Simulation summary

Mo3SnS8 in Pmm2; PBE+D3(BJ); unit-cell edge length a 3.225 Å; lattice parameter b 11.90 Å; lattice parameter c 5.794 Å; crystal density 4.952 g/cm³; average nearest-neighbor distance ⟨dNN⟩ 2.425 Å; shortest Mo nearest-neighbour distance 2.402 Å
Y2InGaO6 in R3, on the lattice of Sc2InGaO6; GW (G0W0@PBE); theoretical band-gap energy 5.14 eV
PdIrGeSi in Pmn21; r²SCAN; density of electronic states g(E) within roughly 0.2 eV on either side of the Fermi level 0.189 states/eV per atom
ordered W0.75Mo0.25Te2 in #6, (001) in-plane biaxial strain of +1%; PBE+D3(BJ); unit-cell edge length a 6.340 Å; lattice parameter b 3.523 Å; lattice parameter c 13.34 Å; crystal density 9.299 g/cm³; average nearest-neighbor distance ⟨dNN⟩ 2.746 Å; shortest W nearest-neighbour distance 2.712 Å
ordered Si0.75Ge0.25O2 in #12; vdW-DF2; enthalpy of formation -2.28 eV/atom
PTaO4 in Cmmm, +1% uniaxial strain along [010]; GGA-PBEsol; strain energy Es 2.068 meV atom⁻¹; σ_uniaxial (tensile > 0) 6.959 GPa
Ga5AlNAs5 in #6; GGA-PBE; mean N-site bond distance (CN = 4) 2.120 Å
VTaAs2Br2, 2D form, under an in-plane biaxial strain of +1%; DFT-LDA; density of electronic states g(E) within roughly 0.2 eV on either side of the Fermi level 1.082 states/eV per atom; largest single-site spin moment (m_max) 0.000 μ_B
NiAg3 in #123, under uniaxial strain of -1.5% in the [110] direction, other dimensions fixed; EAM (force field) (remark: without LO-TO splitting); highest-frequency Γ mode without LO–TO splitting 212 cm^-1
Ti3MoN2 in #44, (100) in-plane biaxial strain of -3%; r²SCAN; cell volume per atom 12.1 Å³/atom
K2TaNbO6 in #99, under uniaxial strain of +1.5% in the [100] direction, other dimensions fixed; GGA-PBE; theoretical band-gap energy 1.54 eV [expt.: unstrained KTa0.5Nb0.5O3 (alloy): band gap 3.6 eV]
ordered Ta0.5Nb0.5C in #123; r²SCAN; density of electronic states g(E) within roughly 0.2 eV on either side of the Fermi level 0.321 states/eV per atom; average Fermi velocity 8.945 10⁵ m/s
Ca2TiSnO6 in R3m, on the lattice of Pb2TiSnO6; GGA-PBE; theoretical band-gap energy 2.71 eV
NiBr2, 2D form; PW91+U; softest optical mode frequency at q = 0 (negative if unstable) 91.75 cm^-1
FeS in #129; optB88-vdW (remark: not the ground state; doubtful: it relaxed to a cell whose proportions differ from the given one's by over 8%); density of electronic states g(E) within roughly 0.2 eV on either side of the Fermi level 1.002 states/eV per atom; average Fermi velocity 2.631 10⁵ m/s; near-EF spin polarization -46.00 %; largest single-site spin moment (m_max) 1.406 μ_B [expt.: FeS (hexagonal): ordered moment 4 μB (for Fe, neutron diffraction)]
AlB2As3 in Fmm2; DFT-LDA; cell volume per atom 20.4 Å³/atom
InLiO in P4/mmm, -1.5% biaxial strain in the (001) plane; SevenNet-l3i5 (machine-learned potential) (remark: without LO-TO splitting); highest-frequency Γ mode without LO–TO splitting 449 cm^-1
Pb2TiTaO6 in #123; rSCAN (remark: doubtful: it includes the strain energy of another functional's geometry); enthalpy of formation -2.49 eV/atom
FeCo3PtNi3 in P-4m2, +1.6% uniaxial strain along [001], other dimensions held; MACE-MPA-0 (machine-learned potential); strain energy Es 2.642 meV atom⁻¹; σ_uniaxial (tensile > 0) 4.424 GPa
Li2TaAsO6 in R-3; PET-OMat-S (machine-learned potential); cell volume per atom 9.9 Å³/atom
TiTaCN in P4/mmm; GGA-PBEsol; bulk modulus B0 321 GPa
In6Te2Se3S in #8; r²SCAN+rVV10; theoretical minimum vertical band gap 0.798 eV
CsInCl4 in #137; GGA-PBEsol; cell volume per atom 37.6 Å³/atom
GeBi2I2 in #166; PBE+D3(BJ); unit-cell edge length a 4.302 Å; lattice parameter c 31.37 Å; crystal density 7.375 g/cm³; average nearest-neighbor distance ⟨dNN⟩ 3.058 Å; shortest I nearest-neighbour distance 3.258 Å; maximum distance from I to its first-shell neighbors 3.258 Å